DFT results

compound & space group & system & experiment & theory & surface energy [J/m²] \\
\hline
zinc-blende InAs & F-43m & (100) surface & InAs (F-43m): surface energy 0.43 J/m² (single crystal, (110) face, indentation) & DFT-PBE & 0.59 \\